| Compound | Case | Functional | Remark | Si 2p core-electron binding energy (CEBE) from the Fermi level, with one-line calibration to experiment [eV] |
|---|---|---|---|---|
| monoclinic HfO2(010) with tungsten(110) top and bottom electrodes | added Si atom (bonded to 4 O at 1.70 to 1.94 Å; 2.8 Å into the monoclinic HfO2(010) from the electrode's outer plane) at Si on Hf's site (2.8 Å into the monoclinic HfO2(010) from the electrode's outer plane) in a stack | PBEsol ΔSCF on r2SCAN geometries | atoms' shifts narrowly missed their lab check; one small model of the interface; includes a wider rearrangement of the stack; atoms move off their sites; the oxide's binding energies are probably too high | 102.00 |